MnCo3 (R-3m) was studied in MEAM (force field), where its bulk modulus B_0 equals 189 GPa.
Fe2Ni3 (C2/m) was studied in r²SCAN, where its bulk modulus B_0 equals 199 GPa.
Within PET-MAD-S 1.6 (machine-learned potential), Rb2PdF3Cl (Amm2) is found to have a bulk modulus B_0 of 21 GPa.
Within PET-OMat-S (machine-learned potential), Ni4CuAl3 (P4/mmm) is found to have a bulk modulus B_0 of 162 GPa.
Within HSE06, K2InCl3 (Immm) is found to have a bulk modulus B_0 of 18 GPa.
GeS2 (P42/nmc) was studied in rev-vdW-DF2, where its bulk modulus B_0 equals 33 GPa. In experiments on GeS2 (amorphous), the bulk modulus is 13.5 GPa.
K6H4ClF (C2/m) was studied in HSE06, where its bulk modulus B_0 equals 16 GPa.
Within GGA-PBEsol, Hf2ZrSnO8 (P-42m) is found to have a bulk modulus B_0 of 233 GPa.
Within GGA-PBEsol, Ag3Cu2Al3 (P3m1) is found to have a bulk modulus B_0 of 114 GPa.
Al3InSbTe3 (Immm) was studied in PET-MAD-S 1.6 (machine-learned potential), where its bulk modulus B_0 equals 59 GPa.
Within SevenNet-l3i5 (machine-learned potential), Ba2AuN (R3m) is found to have a bulk modulus B_0 of 37 GPa.
Within HSE06, Y3Ir2In4 (P-6) is found to have a bulk modulus B_0 of 93 GPa.
Fe4Co3 (R-3m) was studied in MEAM (force field), where its bulk modulus B_0 equals 207 GPa.
CaMgLaAg (P4mm) was studied in PET-MAD-S 1.6 (machine-learned potential), where its bulk modulus B_0 equals 34 GPa.
Within r²SCAN, Cr2Pd5Pt (I4/mmm) (remark: not the ground state) is found to have a bulk modulus B_0 of 172 GPa.
TiSn4S7Se3 (P3m1) was studied in MACE-MPA-0+D3(BJ) (machine-learned potential), where its bulk modulus B_0 equals 38 GPa.